Simulation summary

At the r²SCAN level, the asymmetric 61.9° grain boundary (1 -5 5)/(-7 -1 1) (Σ17) in CsCl-type ScAl (remark: a lower structure may exist; may depend on the cell's size) shows a ΔV/A of 0.33 Å, a minimum Al-Al internuclear distance of 2.52 Å, a shortest aluminum-scandium distance of 2.73 Å and a minimum Sc-Sc internuclear distance of 2.97 Å. According to r²SCAN, the superlattice intrinsic stacking fault on (1 1 1) with displacement vector 1/3[-1 -1 2] in L12 Al3Sc has a ΔV/A of -0.06 Å, a minimum Al-Al internuclear distance of 2.75 Å, a shortest aluminum-scandium distance of 2.88 Å and a minimum Sc-Sc internuclear distance of 4.05 Å.